Calculated properties

SevenNet-0 (machine-learned potential) predicts that the (110) surface of In2Si2O7 (space group C2/m) (15.6 Å film) has a specific surface energy of 0.7 J/m^2.